| compound | case | theory | net atomic charge of strontium from intrinsic atomic orbitals [e] | IAO group charge of OAc [e] | mean IAO fragment charge per aquo ligand [e] | sum of IAO atomic charges over the OH ligand [e] | highest IAO charge on any H atom [e] |
|---|---|---|---|---|---|---|---|
| aqueous [Sr(C2H3O2)(OH)(H2O)6] | distorted capped square antiprismatic, singlet, ligand bound by 2 carboxyl O; ligand, in any protonation state: acetate | ωB97M-V/SMD//B3LYP-D4 with no outer waters | 1.77 | -0.92 | -0.04 | -0.60 | 0.424 |